Computed values

FeH2Zr (Cmmm) was studied in DFT-PBEsol, where its DOS near EF (about ±0.2 eV) equals 0.630 states/eV per atom, its spin polarization near EF equals -9.96 % and its largest local spin magnetic moment μ_spin equals 0.281 μB.
K2MoO6Zr (P4/mmm) was studied in revTPSS, where its DOS near EF (about ±0.2 eV) equals 0.104 states/eV per atom.
CoNiAl2 (P21) (-2% uniaxial strain along [100]) was studied in AM05, where its DOS near EF (about ±0.2 eV) equals 0.749 states/eV per atom.
HfSi4TaV2 (Pmmm) (external pressure of 4 GPa) was studied in DFT-PBE, where its DOS near EF (about ±0.2 eV) equals 0.631 states/eV per atom.
VSnSe4 (P3m1) (-1% biaxial strain in the (0001) plane) was studied in PBE+D3(BJ), where its DOS near EF (about ±0.2 eV) equals 0.394 states/eV per atom, its spin polarization near EF equals 68.23 %, its largest local spin magnetic moment μ_spin equals 1.273 μB, its energy difference ΔE with respect to the unstrained lattice equals 1.609 meV atom⁻¹ and its mean biaxial stress (tension positive) equals -1.203 GPa.
AlB2Cr2 (Cmmm) (under biaxial strain of +1% in the (100) plane) was studied in DFT-PBE, where its DOS near EF (about ±0.2 eV) equals 0.491 states/eV per atom.
Within DFT-r2SCAN, FPTa (Cmmm) is found to have a DOS near EF (about ±0.2 eV) of 0.373 states/eV per atom.
MoP (P63/mmc) (started as P63/mmc) was studied in DFT-PBEsol, where its DOS near EF (about ±0.2 eV) equals 0.428 states/eV per atom and its relative energy E_rel vs. the WC-type polymorph equals 24.47 meV atom⁻¹.